Simulation summary

HISS run on H_i in a melt-quenched a-InGaZnO4 model, dT/dt = -270 K/ps during the quench, structure 7, 168 atoms per cell, EF = EC, μ = ½E(H2) (remark: a learned potential made the glass; not checked against measurements; includes a lasting rearrangement of the glass) finished: formation energy at the energetically preferred site for a hydroxyl beside a pair of trapped electrons, net charge -1 = 0.26 eV
DFT (r2SCAN) run on hydrogen interstitial (H_i) in amorphous In-Zn oxide with In:Zn = 1:2, structure 7, 156 atoms per cell, EF = EC, μ = ½E(H2) (remark: a learned potential made the glass; not checked against measurements; the trap may ionise in a larger cell; includes a lasting rearrangement of the glass) finished: formation energy at the energetically preferred site for a hydroxyl beside a pair of trapped electrons, net charge -1 = 0.30 eV